With r2SCAN, we obtain for Ar at a vacancy trap on the N sublattice of hexagonal tantalum nitride (TaN) [P-6m2, no. 187] (remark: not checked against measurements; the small cell strains the interstitial, raising its energy; a lower, broken-up form of the interstitial isn't counted) a log₁₀(N_vac/N_host) for a trapped Ar fraction of 0.5 at T = 100 °C of -104.1, a log₁₀(N_vac/N_host) for a trapped Ar fraction of 0.5 at T = 400 °C of -57.5 and a log₁₀(N_vac/N_host) for a trapped Ar fraction of 0.5 at T = 800 °C of -35.9.